{"compound": "orthorhombic Cu2CdGeSe2Te2", "space_group": "Fmm2", "method": "LAK", "theoretical E_g (direct) [eV]": 0.229}
{"compound": "pyrite-type SiN2", "system": "+1% uniaxial strain along [111]", "method": "M05", "theoretical E_g (direct) [eV]": 7.907}
{"compound": "Cu2CdSnS2Te2", "space_group": "Fmm2", "method": "HSE06", "theoretical E_g (direct) [eV]": 0.535}
{"compound": "orthorhombic Sr2Ag2AsPO8", "space_group": "Amm2", "system": "+2% uniaxial strain along [010]", "method": "vdW-DF-C09", "theoretical E_g (direct) [eV]": 2.395}